Computed values

crystal & space group & method & remark & result \\
\hline
La2Sc2O & P4/mmm & r²SCAN & - & elongation of the crystal's equilibrium form 1.05; degree of flatness of the equilibrium particle shape 1; fraction of the Wulff shape covered by the predominant {hkl} family 29 %; average surface energy of the equilibrium crystal shape 1.18 J/m^2; 5 nm particle formation energy -1.060 eV per atom; Wadell sphericity of the Wulff polyhedron 0.95 \\
monoclinic InIrO$_{4}$ (indium iridium oxide) & P2$_{1}$/c, no. 14 & r²SCAN & - & elongation of the crystal's equilibrium form 1.42; degree of flatness of the equilibrium particle shape 1.023; fraction of the Wulff shape covered by the predominant {hkl} family 56 %; average surface energy of the equilibrium crystal shape 1.31 J/m^2; 5 nm particle formation energy -1.093 eV per atom; Wadell sphericity of the Wulff polyhedron 0.88 \\
Tl2MgF8 & C2/m & r²SCAN+rVV10 & - & elongation of the crystal's equilibrium form 1.209; degree of flatness of the equilibrium particle shape 1.32; fraction of the Wulff shape covered by the predominant {hkl} family 57 %; average surface energy of the equilibrium crystal shape 0.56 J/m^2; 5 nm particle formation energy -2.467 eV per atom \\
cubic Ga$_{8}$Sb$_{7}$N & F$\bar{4}$3m, no. 216 & r²SCAN+rVV10 & - & elongation of the crystal's equilibrium form 1; degree of flatness of the equilibrium particle shape 1; average surface energy of the equilibrium crystal shape 0.522 J/m^2; 5 nm particle formation energy 0.035 eV per atom; Wadell sphericity of the Wulff polyhedron 0.95 \\
orthorhombic LaGeBi & Cmcm, no. 63 & r²SCAN+rVV10 & - & elongation of the crystal's equilibrium form 1.04; degree of flatness of the equilibrium particle shape 1.129; fraction of the Wulff shape covered by the predominant {hkl} family 20 %; average surface energy of the equilibrium crystal shape 0.87 J/m^2; 5 nm particle formation energy -0.650 eV per atom; Wadell sphericity of the Wulff polyhedron 0.96 \\
monoclinic Y$_{4}$C$_{2}$Cl$_{5}$ & C2/m, no. 12 & r²SCAN+rVV10 & - & elongation of the crystal's equilibrium form 1.87; degree of flatness of the equilibrium particle shape 1.207; fraction of the Wulff shape covered by the predominant {hkl} family 39 %; average surface energy of the equilibrium crystal shape 0.49 J/m^2; 5 nm particle formation energy -1.824 eV per atom; Wadell sphericity of the Wulff polyhedron 0.82 \\
CuInSnS$_{4}$ thiospinel & Imma, no. 74 & r²SCAN+rVV10 & - & elongation of the crystal's equilibrium form 1.07; degree of flatness of the equilibrium particle shape 1.009; fraction of the Wulff shape covered by the predominant {hkl} family 33 %; average surface energy of the equilibrium crystal shape 0.65 J/m^2; 5 nm particle formation energy -0.509 eV per atom; Wadell sphericity of the Wulff polyhedron 0.96 \\
ErScIn6 & P4/mmm & r²SCAN+rVV10 & - & elongation of the crystal's equilibrium form 1; degree of flatness of the equilibrium particle shape 1.001; average surface energy of the equilibrium crystal shape 0.94 J/m^2; 5 nm particle formation energy -0.293 eV per atom; Wadell sphericity of the Wulff polyhedron 0.94 \\
orthorhombic Sc$_{2}$TiN (scandium titanium nitride) & Immm, no. 71 & r²SCAN & - & elongation of the crystal's equilibrium form 1.01; degree of flatness of the equilibrium particle shape 1.361; fraction of the Wulff shape covered by the predominant {hkl} family 32 %; average surface energy of the equilibrium crystal shape 1.58 J/m^2; 5 nm particle formation energy -0.811 eV per atom; Wadell sphericity of the Wulff polyhedron 0.89 \\
monoclinic Na$_{2}$Mn$_{2}$C$_{12}$O$_{12}$·2H$_{2}$O & P2$_{1}$/c, no. 14 & r²SCAN & - & elongation of the crystal's equilibrium form 1.45; degree of flatness of the equilibrium particle shape 1.337; fraction of the Wulff shape covered by the predominant {hkl} family 37 %; average surface energy of the equilibrium crystal shape 0.37 J/m^2; 5 nm particle formation energy -1.051 eV per atom; Wadell sphericity of the Wulff polyhedron 0.87 \\
Sc2CH2 & P-3m1 & r²SCAN & - & elongation of the crystal's equilibrium form 1; degree of flatness of the equilibrium particle shape 1.97; fraction of the Wulff shape covered by the predominant {hkl} family 57 %; average surface energy of the equilibrium crystal shape 0.87 J/m^2; 5 nm particle formation energy -0.655 eV per atom; Wadell sphericity of the Wulff polyhedron 0.78 \\
hexagonal zirconium monoxide & P$\bar{6}$2m, no. 189 & r²SCAN & - & elongation of the crystal's equilibrium form 1; degree of flatness of the equilibrium particle shape 1.13; fraction of the Wulff shape covered by the predominant {hkl} family 57.7 %; average surface energy of the equilibrium crystal shape 1.72 J/m^2; 5 nm particle formation energy -2.727 eV per atom; Wadell sphericity of the Wulff polyhedron 0.93 \\
rhombohedral TmGaTe$_{2}$ (thulium gallium telluride) & R$\bar{3}$m, no. 166 & r²SCAN+rVV10 & - & elongation of the crystal's equilibrium form 1; degree of flatness of the equilibrium particle shape 1.762; fraction of the Wulff shape covered by the predominant {hkl} family 39 %; average surface energy of the equilibrium crystal shape 0.43 J/m^2; 5 nm particle formation energy -0.918 eV per atom; Wadell sphericity of the Wulff polyhedron 0.86 \\
cubic Ti$_{4}$Cu$_{2}$O (titanium copper oxide) & Fd$\bar{3}$m, no. 227 & r²SCAN & - & elongation of the crystal's equilibrium form 1; degree of flatness of the equilibrium particle shape 1; average surface energy of the equilibrium crystal shape 2.166 J/m^2; 5 nm particle formation energy -0.752 eV per atom; Wadell sphericity of the Wulff polyhedron 0.98 \\
orthorhombic LaNiGe$_{2}$ (lanthanum nickel germanide) & Cmcm, no. 63 & r²SCAN+rVV10 & - & elongation of the crystal's equilibrium form 1.14; degree of flatness of the equilibrium particle shape 1.01; fraction of the Wulff shape covered by the predominant {hkl} family 35 %; average surface energy of the equilibrium crystal shape 1.383 J/m^2; 5 nm particle formation energy -0.625 eV per atom; Wadell sphericity of the Wulff polyhedron 0.96 \\
Sr8Cu3In4N5 & Immm & r²SCAN+rVV10 & - & elongation of the crystal's equilibrium form 1.05; degree of flatness of the equilibrium particle shape 1.04; fraction of the Wulff shape covered by the predominant {hkl} family 28 %; average surface energy of the equilibrium crystal shape 0.86 J/m^2; 5 nm particle formation energy -0.500 eV per atom; Wadell sphericity of the Wulff polyhedron 0.91 \\
orthorhombic perovskite barium plutonate & - & r²SCAN & - & elongation of the crystal's equilibrium form 1.01; degree of flatness of the equilibrium particle shape 1.01; fraction of the Wulff shape covered by the predominant {hkl} family 38 %; average surface energy of the equilibrium crystal shape 0.921 J/m^2; 5 nm particle formation energy -3.215 eV per atom; Wadell sphericity of the Wulff polyhedron 0.93 \\
hafnon (hafnium silicate) & - & r²SCAN & - & elongation of the crystal's equilibrium form 1.447; degree of flatness of the equilibrium particle shape 1; fraction of the Wulff shape covered by the predominant {hkl} family 54 %; average surface energy of the equilibrium crystal shape 1.42 J/m^2; 5 nm particle formation energy -3.341 eV per atom; Wadell sphericity of the Wulff polyhedron 0.89 \\
MnPt4Zn3 & I4/mmm & r²SCAN & - & elongation of the crystal's equilibrium form 1; degree of flatness of the equilibrium particle shape 1.09; average surface energy of the equilibrium crystal shape 1.61 J/m^2; 5 nm particle formation energy -0.475 eV per atom \\
Zr3Al3C5 & P63/mmc & r²SCAN & - & elongation of the crystal's equilibrium form 1; degree of flatness of the equilibrium particle shape 1.121; fraction of the Wulff shape covered by the predominant {hkl} family 54 %; average surface energy of the equilibrium crystal shape 2.10 J/m^2; 5 nm particle formation energy -0.470 eV per atom \\
monoclinic K$_{2}$ThO$_{3}$ (potassium thorium oxide) & C2/c, no. 15 & r²SCAN & - & elongation of the crystal's equilibrium form 1.001; degree of flatness of the equilibrium particle shape 1.14; fraction of the Wulff shape covered by the predominant {hkl} family 58 %; average surface energy of the equilibrium crystal shape 0.56 J/m^2; 5 nm particle formation energy -2.719 eV per atom; Wadell sphericity of the Wulff polyhedron 0.84 \\
cubic Hf$_{3}$Zn$_{3}$C (hafnium zinc carbide) & Fd$\bar{3}$m, no. 227 & r²SCAN & with most of the surface rearranged & elongation of the crystal's equilibrium form 1; degree of flatness of the equilibrium particle shape 1; average surface energy of the equilibrium crystal shape 2.074 J/m^2; 5 nm particle formation energy -0.291 eV per atom; Wadell sphericity of the Wulff polyhedron 0.96 \\
double perovskite WMnCa$_2$O$_6$ & - & r²SCAN+U & - & elongation of the crystal's equilibrium form 1.04; degree of flatness of the equilibrium particle shape 1.039; fraction of the Wulff shape covered by the predominant {hkl} family 25 %; average surface energy of the equilibrium crystal shape 1.12 J/m^2; 5 nm particle formation energy -2.680 eV per atom; Wadell sphericity of the Wulff polyhedron 0.94 \\
orthorhombic Zr$_{3}$BeP$_{2}$ (zirconium beryllium phosphide) & Pnma, no. 62 & r²SCAN & - & elongation of the crystal's equilibrium form 1.04; degree of flatness of the equilibrium particle shape 1.05; fraction of the Wulff shape covered by the predominant {hkl} family 30 %; average surface energy of the equilibrium crystal shape 1.83 J/m^2; 5 nm particle formation energy -0.956 eV per atom; Wadell sphericity of the Wulff polyhedron 0.95 \\
Ag2ZnSnS4 & I-42m & r²SCAN+rVV10 & - & elongation of the crystal's equilibrium form 1; degree of flatness of the equilibrium particle shape 1.15; average surface energy of the equilibrium crystal shape 0.61 J/m^2; 5 nm particle formation energy -0.359 eV per atom; Wadell sphericity of the Wulff polyhedron 0.96; contribution of {001} to the surface area of the equilibrium crystal shape (ECS) 17.2 % \\
monoclinic Y$_{4}$BBr$_{5}$ & C2/m, no. 12 & r²SCAN & - & elongation of the crystal's equilibrium form 2.88; degree of flatness of the equilibrium particle shape 1.594; fraction of the Wulff shape covered by the predominant {hkl} family 54 %; average surface energy of the equilibrium crystal shape 0.22 J/m^2; 5 nm particle formation energy -1.582 eV per atom; Wadell sphericity of the Wulff polyhedron 0.69 \\
rhombohedral La$_{6}$UO$_{12}$ (lanthanum uranium oxide) & R$\bar{3}$, no. 148 & r²SCAN & - & elongation of the crystal's equilibrium form 1; degree of flatness of the equilibrium particle shape 1.23; fraction of the Wulff shape covered by the predominant {hkl} family 50 %; average surface energy of the equilibrium crystal shape 0.844 J/m^2; 5 nm particle formation energy -3.612 eV per atom; Wadell sphericity of the Wulff polyhedron 0.88 \\
Ta4N5 & I4/m & r²SCAN & - & elongation of the crystal's equilibrium form 1; degree of flatness of the equilibrium particle shape 1.02; fraction of the Wulff shape covered by the predominant {hkl} family 60 %; average surface energy of the equilibrium crystal shape 1.60 J/m^2; 5 nm particle formation energy -1.108 eV per atom; Wadell sphericity of the Wulff polyhedron 0.83 \\
monoclinic Cu$_{2}$Ni$_{3}$Se$_{8}$ (copper nickel selenide) & C2/m, no. 12 & r²SCAN+rVV10 & - & elongation of the crystal's equilibrium form 1.06; degree of flatness of the equilibrium particle shape 1.64; fraction of the Wulff shape covered by the predominant {hkl} family 30 %; average surface energy of the equilibrium crystal shape 0.56 J/m^2; 5 nm particle formation energy -0.173 eV per atom; Wadell sphericity of the Wulff polyhedron 0.89 \\
trigonal CsV$_{2}$Br$_{6}$ (cesium vanadium bromide) & P$\bar{3}$1m, no. 162 & r²SCAN+rVV10 & - & elongation of the crystal's equilibrium form 1; degree of flatness of the equilibrium particle shape 1.24; average surface energy of the equilibrium crystal shape 0.22 J/m^2; 5 nm particle formation energy -1.335 eV per atom; Wadell sphericity of the Wulff polyhedron 0.911 \\
orthorhombic Y$_{2}$TiO$_{5}$ & - & r²SCAN & - & elongation of the crystal's equilibrium form 1.115; degree of flatness of the equilibrium particle shape 1.25; fraction of the Wulff shape covered by the predominant {hkl} family 52 %; average surface energy of the equilibrium crystal shape 1.06 J/m^2; 5 nm particle formation energy -3.619 eV per atom; Wadell sphericity of the Wulff polyhedron 0.86 \\
SrIn2Bi2 & P63/mmc & r²SCAN+rVV10 & - & elongation of the crystal's equilibrium form 1.13; degree of flatness of the equilibrium particle shape 1; fraction of the Wulff shape covered by the predominant {hkl} family 36 %; average surface energy of the equilibrium crystal shape 0.599 J/m^2; 5 nm particle formation energy -0.308 eV per atom; Wadell sphericity of the Wulff polyhedron 0.96 \\